{"compound": "InAlPSb", "space_group": "P21/m", "system": "+1% biaxial strain in the (001) plane", "method": "GGA-PBEsol", "atomic volume [Å^3/atom]": 22}
{"compound": "orthorhombic AgPtLa2Mg4", "space_group": "Amm2", "method": "PET-OMAD-S (machine-learned potential)", "atomic volume [Å^3/atom]": 24}
{"compound": "tetragonal Ga2NiCoCa", "space_group": "P42/mmc", "method": "GGA-PBEsol", "atomic volume [Å^3/atom]": 16}
{"compound": "La2Pt5Si2", "space_group": "P4/mmm", "method": "HSE06 hybrid DFT", "atomic volume [Å^3/atom]": 19}